Within r2SCAN+rVV10, monoclinic ordered PtGa₀.₅Al₀.₅ (P2₁) is found to have a bulk modulus of 207 GPa.
hexagonal CsSc₂PaS₄ (P6₃/mmc) was studied in r²SCAN, where its bulk modulus equals 75 GPa.
triclinic Mn₇CrSi₁₆O₄₀ (P1) was studied in r2SCAN+U, where its bulk modulus equals 141 GPa.
tetragonal NaLi₂Sc₄W₃Mo₂Co₂ (P4/mmm) was studied in r²SCAN, where its bulk modulus equals 58 GPa.